Calculated properties

- amorphous HfO2 with 6.7 OH per nm², tetrakis(tert-butoxo)hafnium adsorbed on a full inhibitor layer of butanethiol (bound by BuSH + OH* → C4H9S* + H2O; 3.3 per nm²), less one molecule per cell,, 1.19 nm² cell, gas at 10 Pa: transition-state theory on r²SCAN+rVV10 (remark: not checked against measurements; crowded by its periodic images; one patch of a glass that a learned potential made; with estimated vibrations) log10 of the equilibrium fractional coverage by the intact molecule at 250 °C, ignoring reactions -8.0
- ordered Ga<sub>0.125</sub>Al<sub>0.875</sub>N (Cm), Y replacing Ga (Y<sub>Ga</sub>), ordered alloy: r²SCAN with HSE06 band edges + a polaron self-interaction correction zero-phonon line for electron capture in charge state +1 4.77 eV, d<sub>FC</sub> (electron capture, initial charge state +1) 0.64 eV, average vibrational quantum for electron capture by a centre of charge +1 71 meV, HR factor S, lower limit (e⁻ capture, charge state +1) 9.0, classical nonradiative multiphonon (NMP) barrier for electron capture in charge state +1 6.72 eV, luminescence band width at room temperature for capture of an electron by the defect with charge +1 0.53 eV
- amorphous SiO<sub>2</sub> with a surface OH density of 4.1 nm⁻², C atom (in a molecule with no bond to the surface; bonded to 3 H and O; one of 3 alike) of intact adsorbed Si(nPr)(OMe)3, θ = 0.69 nm⁻²: PBEsol ΔSCF on r²SCAN+rVV10 geometries (remark: its lab check passed, but had no case like this; one small patch, and a learned potential made the glass; the surface is metastable, as it has a lower form) C 1s core-level binding energy (CLBE, from the surface's pre-adsorption vacuum level, aligned to one measured peak) 292.03 eV
- neutral Si–N hydrolysis of Si(NHSiH<sub>3</sub>)<sub>2</sub>(NH<sub>2</sub>)-NHSiH<sub>3</sub> (Si3N4 cluster model) in water, in neat water with 3 additional explicit waters, associative route: r²SCAN-D4/SMD//B3LYP-D4 (remark: this method missed its lab check; in ωB97M-V/SMD it lies below a neighboring minimum, so is no barrier from that side) ΔG‡ for Si-N bond cleavage via TS3 measured from the separated reactants at 25 °C 18.0 kJ mol⁻¹
- isolated neutral Ge–Ir atom pair, lowest electronic state obtained, classical binary collision, repulsive part of the potential only, energy in the centre-of-mass frame: scalar-relativistic Hartree-Fock (remark: not checked against measurements) momentum-transfer cross section at 100 eV 4.68 Å², momentum-transfer cross section at 300 eV 3.03 Å², momentum-transfer cross section at 1000 eV 1.71 Å², momentum-transfer cross section at 3000 eV 0.960 Å²
- gas-phase ligand exchange MoCp(CO)2(NO) + AlH3 → MoH(CO)2(NO) + AlH2Cp: transition-state theory with Eckart tunneling on r²SCAN-D4//ωB97X-D3(BJ) (remark: not checked against measurements; in ωB97M-V at 300 °C it's limited by the products' separation, so only an upper bound; one step's saddle wasn't found in DFT) log10(k<sub>∞</sub>/cm³ molecule⁻¹ s⁻¹) at 100 °C -37.7, log10(k<sub>∞</sub>/cm³ molecule⁻¹ s⁻¹) at 200 °C -31.1, log10(k<sub>∞</sub>/cm³ molecule⁻¹ s⁻¹) at 300 °C -26.8, log10(k<sub>∞</sub>/cm³ molecule⁻¹ s⁻¹) at 400 °C -23.7
- rock-salt MgO, B at an interstitial site (B<sub>i</sub>), charge state +3: DFT-PBEsol diagonal element of the isotropic on-site force-constant matrix of B 30.6 eV/Å²
- elementary step cyclo[CH<sub>2</sub>CH<sub>2</sub>CH<sub>2</sub>CHCHCH]* → 1,3-CHD* + H* over Co(0001), chd: 1,3-cyclohexadiene: RPBE//rev-vdW-DF2 (remark: not checked against measurements) ΔE of reaction with adsorbates at infinite separation 0.12 eV
- Os_Mo in free-standing monolayer 2H-MoSe<sub>2</sub>: DFT-HSE06 (remark: such sites, shapes and spins missed their lab check) net spin magnetic moment (q = +2) 0.0 Bohr magnetons, Os–Se bond length to the nearest neighbor (q = +2) 2.49 Å, Bader charge on Os (q = +2) 0.22 e, net spin magnetic moment (q = +1) 1 Bohr magnetons, Os–Se bond length to the nearest neighbor (q = +1) 2.45 Å, Bader charge on Os (q = +1) 0.27 e
- SiH adsorbed on Mo(111), periodic surface cell of 1.2 square nanometres: rev-vdW-DF2 work function at a coverage of 10.0 per nm² 4.59 eV, q<sub>Bader</sub> per adsorbate (average, 10.0 nm⁻²) -0.26 e, work function at a coverage of 10.8 per nm² 4.49 eV, q<sub>Bader</sub> per adsorbate (average, 10.8 nm⁻²) -0.23 e, work function at a coverage of 11.6 per nm² 4.41 eV, q<sub>Bader</sub> per adsorbate (average, 11.6 nm⁻²) -0.20 e
- scandium-doped tetragonal Hf<sub>0.5</sub>Zr<sub>0.5</sub>O<sub>2</sub> (space group P42/nmc) with Sc on 6.25% of its cation sites and compensating vacancies on 1.56% of its O sites, on a (111) polar-phase template at -3% epitaxial strain, in its own energetically favored orientation, one Hf<sub>15</sub>Zr<sub>15</sub>Sc<sub>2</sub>O<sub>63</sub> quasirandom configuration: DFT (LDA) (remark: not checked against measurements; the tetragonal cell is distorted, and is tetragonal only on average) ε<sub>∞</sub> (mean) 5.15
- Si (Fd-3m), under (110)[001] shear, all other stress components relaxed: HSE06 on r²SCAN geometries (remark: on a coarse k-mesh that may miss the band edges) E<sub>g</sub> at the highest stress reached with r2SCAN 0.00 eV
- CN surface species on an Al<sub>3</sub>Ta(110) slab with aluminum termination: rev-vdW-DF2 q<sub>Bader</sub>(ads) -1.88 e, adsorption-induced work function change at a coverage of one adsorbate per 1.4 nm² 0.10 eV, top harmonic vibrational frequency of the adsorbed species 1469 cm⁻¹
- solid Co(C5Me5)2, molecular crystal, space group Cmce, 2 formula units per primitive cell: rev-vdW-DF2 (remark: this method missed its lab check on differences between like compounds; melting and decomposition are ignored; this method overstates metal-organics' vapor pressures, on average over tenfold; the crystal has an imaginary mode; a very soft mode may overstate the entropy and pressure; this functional's sublimation energies depend on the pseudopotentials) log₁₀(P<sub>sat</sub>/Pa) at 25 °C -3.6, log₁₀(P<sub>sat</sub>/Pa) at 100 °C 0.4, log₁₀(P<sub>sat</sub>/Pa) at 150 °C 2.2, log₁₀(P<sub>sat</sub>/Pa) at 200 °C 3.7, sublimation temperature T<sub>sub</sub> at a vapour pressure of 1 mmHg 419 K
- one Mo interstitial in FSG (SiOF) with 7% F, charge state 0, averaged over the lowest-energy site in each cell: DD-PBE0 on r²SCAN geometries (remark: not checked against measurements; the glass is a bond-switching model; the glass settled further in some cells) solution energy relative to an isolated Mo atom -0.35 eV
- the gas-phase reaction Ti(SMe)4 → Ti(SMe)3 + SMe: a collision-limit estimate on r²SCAN-D4//PBE0-D3(BJ) (remark: not checked against measurements) upper-bound log10 k(p→∞) at 200 °C, with k in s⁻¹ -15.1, upper-bound log10 k(p→∞) at 300 °C, with k in s⁻¹ -9.2, upper-bound log10 k(p→∞) at 400 °C, with k in s⁻¹ -5.0